Calculations on half-Heusler AuMnSb with DFT-PBEsol (remark: not the ground state; without LO-TO splitting) yield a maximum zone-center phonon frequency (no LO-TO splitting) of 148 cm^-1.
Calculations on B2 ScMg (-1% uniaxial strain parallel to [110]) with DFT-PBEsol (remark: without LO-TO splitting) yield a maximum zone-center phonon frequency (no LO-TO splitting) of 268 cm^-1.
With EAM (force field), we obtain for PdCo3 [#166] (remark: without LO-TO splitting) a maximum zone-center phonon frequency (no LO-TO splitting) of 295 cm^-1.
With DFT-PBE, we obtain for Sn3HfO8 [#12] (remark: without LO-TO splitting) a maximum zone-center phonon frequency (no LO-TO splitting) of 721 cm^-1.
With MACE-MPA-0 (machine-learned potential), we obtain for Ta2ScRbO6 [#121] (remark: without LO-TO splitting) a maximum zone-center phonon frequency (no LO-TO splitting) of 702 cm^-1.
With MACE-MPA-0 (machine-learned potential), we obtain for Sn2PbSrO6 [#38] (remark: without LO-TO splitting) a maximum zone-center phonon frequency (no LO-TO splitting) of 697 cm^-1.
Calculations on Mg3S2Te [#156] with DFT (LDA) (remark: without LO-TO splitting) yield a maximum zone-center phonon frequency (no LO-TO splitting) of 379 cm^-1.
With DFT-PBE, we obtain for Zr2PbBaO6 [#38] (remark: without LO-TO splitting) a maximum zone-center phonon frequency (no LO-TO splitting) of 686 cm^-1.
With rVV10, we obtain for Ge2Ga2Te5 [#164] (remark: without LO-TO splitting) a maximum zone-center phonon frequency (no LO-TO splitting) of 164 cm^-1.
Calculations on CdCaF4 [#123] (biaxially strained by +0.8% in the (100) plane) with DFT (LDA) (remark: doubtful; without LO-TO splitting) yield a maximum zone-center phonon frequency (no LO-TO splitting) of 402 cm^-1.
Calculations on ordered Si0.5Ge0.25Sn0.25 [#156] (-0.75% uniaxial strain parallel to [1-100]) with PET-OMAD-S (machine-learned potential) (remark: without LO-TO splitting) yield a maximum zone-center phonon frequency (no LO-TO splitting) of 439 cm^-1.
With PW91, we obtain for B2 RuTi (-2.4% uniaxial strain parallel to [110]) (remark: without LO-TO splitting) a maximum zone-center phonon frequency (no LO-TO splitting) of 228 cm^-1.